r²SCAN predicts that SrAu₁₂Al₆ [R3̄m] has a reflectivity (450 nm) of 73 %, a reflectivity (550 nm) of 79 %, a reflectivity (633 nm) of 80 % and a reflectivity (650 nm) of 80 %.

r2SCAN+U gives Na₂InCrO₄ [P2/m] a Cr–O nearest-neighbor distance of 2.05 Å, an In–O nearest-neighbor distance of 2.17 Å and a Na–O nearest-neighbor distance of 2.34 Å.

r2SCAN+rVV10 gives RbInBr3 [P-3] a calculated direct band gap of 2.95 eV.

r2SCAN+rVV10 predicts that Ca₂GaBi₄ [I4/mmm] has a magnitude of the Ga quadrupole coupling constant of 11.2 MHz, a highest-frequency Ga NQR line of 5.59 MHz, an EFG Vzz (Bi) of -68.4 ×10²¹ V/m², an asymmetry parameter η of the Bi EFG tensor of 0.69, a magnitude of the Bi quadrupole coupling constant of 698 MHz and a highest-frequency Bi NQR line of 112 MHz.